Calculated properties

Formula, Symmetry, Functional, Magnetic moment [μB/atom]
FePtSi2, "P4/mmm, tetragonal", SCAN, 0.39